First-principles data

Formula & Symmetry & Method & Magnetic moment [μB per atom] \\
\hline
triclinic RbSr$_2$ReO$_6$ & P$\bar{1}$ & r²SCAN & 0.00 \\
tetragonal BaCo$_4$SnO$_7$ & I$\bar{4}$ & PBE+U & 0.00 \\
orthorhombic TiFeH$_2$ & Cmmm & r²SCAN & 0.00 \\
YScPdCu & P4/nmm & GGA-PBEsol & 0.00 \\
GaVMoO7 & Ama2 & GGA-PBE & 0.00 \\
trigonal Mn$_2$C & P$\bar{3}$1m & r²SCAN & 1.76 \\
orthorhombic CoIrSe$_2$Br$_4$ & Fdd2 & r²SCAN+rVV10 & 0.00 \\
orthorhombic Gd$_3$InSi & Cmmm & r²SCAN & 4.79 \\
cubic Cs$_2$NaTiF$_6$ & Fm$\bar{3}$m & r²SCAN & 0.10 \\
monoclinic MnSnI$_4$ & C2/m & r²SCAN+U+rVV10 & 0.00 \\
rhombohedral Ag$_4$V$_2$O$_7$ & R$\bar{3}$ & r²SCAN+rVV10 & 0.00 \\
hexagonal ZrBeGa & P6$_3$/mmc & r²SCAN & 0.00 \\